Mn2B (I4/mcm), (101) surface, 6.4 Å film / PBE (remark: doubtful) / surface energy 3.5 J/m²
wurtzite BN (10-10) surface, 11.1 Å slab / PET-OMat-S (machine-learned potential) / surface energy 2.1 J/m²
Ni-Cu compound NiCu (C2/m), (110)-oriented surface, 4.7 Å slab / PBEsol / surface energy 2.5 J/m²
Ga3Al2P5 (gallium aluminum phosphide) (Cm), (010)-oriented surface, 7.7 Å slab / PBE+D4 (remark: doubtful: it includes the strain energy of another functional's geometry) / surface energy 1.1 J/m²
ScCu2GaO4 (scandium copper gallium oxide) (P-3m1), (11-20)-oriented surface, 6.2 Å slab / r²SCAN / surface energy 1.0 J/m²
α-TeO2 (001) surface, 9.3 Å slab / PBEsol / surface energy 0.6 J/m²
Nb-Mo-Co compound Nb3MoCo2 (Fmm2), (110)-oriented surface, 8.5 Å slab / PET-OMat-S (machine-learned potential) / surface energy 2.5 J/m²
Ag-Cu-Al compound Ag2CuAl2 (Immm), (010)-oriented surface, 5.9 Å slab / LDA (remark: doubtful: it includes the strain energy of another functional's geometry) / surface energy 1.4 J/m²
Hf2ZrTi2N5 (hafnium zirconium titanium nitride) (Imm2), (010)-oriented surface, 6.6 Å slab / r2SCAN+rVV10 (remark: doubtful: it includes the strain energy of another functional's geometry) / surface energy 1.8 J/m²
MnNbSi2 (manganese niobium silicide) (P2_1), (001)-oriented surface, 14.3 Å slab / PBEsol / surface energy 2.0 J/m²
Nb-Mo compound Nb2Mo3 (C2/m), (100)-oriented surface, 19.4 Å slab / r²SCAN / surface energy 3.1 J/m²
LiYS2 (lithium yttrium sulfide) (R-3m), (11-20)-oriented surface, 7.7 Å slab / PBEsol / surface energy 0.9 J/m²
hcp Au (0001) surface, 9.6 Å slab / PBE (remark: doubtful: the k-mesh, or the interpolation on it, may be too coarse) / surface energy 0.7 J/m² [observed: Au (Fm-3m): mean surface energy 1.41 J/m² (near melting point)]
Ag-Ni-Al compound AgNiAl (I4mm), (110)-oriented surface, 8.5 Å slab / r²SCAN (remark: doubtful: it includes the strain energy of another functional's geometry) / surface energy 1.4 J/m²
Cu-Bi compound CuBi (P6_3/mmc), (10-10)-oriented surface, 7.5 Å slab / CHGNet 0.3.0 (machine-learned potential) / surface energy 0.4 J/m²
B2 YAu (110) surface (Pm-3m), 10.2 Å slab / revPBE (remark: doubtful: it includes the strain energy of another functional's geometry) / surface energy 0.9 J/m²
MgPbSSe (R3m), (11-20) surface, 4.0 Å film / PET-MAD-S 1.6 (machine-learned potential) / surface energy 0.3 J/m²
pyrolusite (MnO2), (100)-oriented surface, 6.7 Å slab / PW91 (remark: not the ground state) / surface energy 1.1 J/m²
Ge2TeSe (11-20) surface (R3m), 6.1 Å slab / PBEsol / surface energy 0.4 J/m²
Th-Cu compound Th2Cu (I4/mcm), (101)-oriented surface, 4.4 Å slab / PET-OMat-S (machine-learned potential) / surface energy 1.1 J/m²
InAlO3 (R3c), (11-20) surface, 5.2 Å film / r²SCAN / surface energy 1.4 J/m²
anatase TiO2 (100) surface (I4_1/amd), 7.5 Å slab / PBEsol / surface energy 0.6 J/m² [observed: TiO2 (anatase, I41/amd): mean surface energy 0.7 J/m²]
periclase (MgO), (110)-oriented surface, 13.4 Å slab / LAK (remark: doubtful: it includes the strain energy of another functional's geometry) / surface energy 2.5 J/m² [observed: MgO (Fm-3m): mean surface energy 1 J/m² (298 K, in vacuum or inert gas)]
Y2AlSnGe2 (yttrium aluminum tin germanide) (C2/m), (100)-oriented surface, 20.8 Å slab / PET-MAD-S 1.6 (machine-learned potential) / surface energy 1.3 J/m²